{"formula": "bare TiN(100)", "case": "reaction [C2H5S]* + Ru(EtCp)2 → EtCp* + [C2H5S]Ru(EtCp) (Ru(EtCp)2 = bis(ethylcyclopentadienyl)ruthenium) at a full inhibitor layer of diethyl disulfide (bound by Et2S2 → 2 C2H5S*; 2.8 per nm²), 1.78 nm² cell, gas at 10 Pa", "xc": "transition-state theory on optB88-vdW//r2SCAN+rVV10", "remark": "not checked against measurements; from a constrained structure, not a true saddle; its electronic state is in doubt; with estimated vibrations", "log10 of the rate constant of the reaction from the adsorbed state in s⁻¹ (250 °C)": -36.0}
{"formula": "bare W(110)", "case": "reaction Hf(NMe2)4 → Hf(NMe2)3* + NMe2* (Hf(NMe2)4 = tetrakis(dimethylamido)hafnium) at a full inhibitor layer of (dimethylamino)dimethyl(3,3,3-trifluoropropyl)silane (bound by SiMe2(C2H4CF3)(NMe2) → SiC6H13NF3* + CH3*; 1.3 per nm²), 1.48 nm² cell", "xc": "optB88-vdW//r2SCAN+rVV10", "remark": "not checked against measurements; the inhibitors move aside, over an unknown barrier", "reaction energy (from the separated reactants to the adsorbed products) [eV]": -0.61}
{"formula": "OH-terminated amorphous HfO₂ (6.7 OH nm⁻²)", "case": "HfCl4 adsorbed on a full inhibitor layer of pinacolborane (bound by HBpin + H* → BC6H12O2* + H2; 3.3 per nm²), less one molecule per cell,, 1.19 nm² cell", "xc": "rev-vdW-DF2//r2SCAN+rVV10", "remark": "not checked against measurements; it binds more strongly between the inhibitors; one patch of a glass that a learned potential made", "molecular adsorption energy (negative if bound) [eV]": -0.53}
{"formula": "bare Ru(0001)", "case": "reaction Ru(tmm)(CO)3 → Ru(tmm)(CO)2* + CO* (Ru(tmm)(CO)3 = tricarbonyl(trimethylenemethane)ruthenium) at a full inhibitor layer of acetone (bound by acetone → C3H5O* + ½ H2; 4.4 per nm²), less one molecule per cell,, 1.57 nm² cell", "xc": "optB88-vdW//r2SCAN+rVV10", "remark": "not checked against measurements; the inhibitors move aside, over an unknown barrier", "reaction energy (from the separated reactants to the adsorbed products) [eV]": -1.63}